a-Ge₂₀Te₃₈Se₄₂ (at.%); r2SCAN+rVV10 (remark: a learned potential made the glass); density: 4.879 g/cm³; Young's modulus: 17.5 GPa; mean coordination: 2.45; formation energy: -0.0553 eV/atom
a-Si₁₉Te₈₁ (at.%); r2SCAN+rVV10 (remark: a learned potential made the glass); density: 4.989 g/cm³; Young's modulus: 17.2 GPa; mean coordination: 2.46; mean bond length: 2.646 Å; formation energy: 0.0592 eV/atom
amorphous Hf56Si44 oxynitride with 35% N; r2SCAN+rVV10 (remark: a learned potential made the glass); density: 6.636 g/cm³; Young's modulus: 126 GPa; mean coordination of the cations: 4.98; mean bond length: 1.963 Å; formation energy: -2.63 eV/atom
a-Si₀.₈₃Mg₀.₁₇O₁.₆₇N₀.₁₀₇; r2SCAN+rVV10 (remark: a learned potential made the glass); density: 2.440 g/cm³; Young's modulus: 82.8 GPa; mean coordination of the cations: 4.09; mean bond length: 1.704 Å; formation energy: -2.82 eV/atom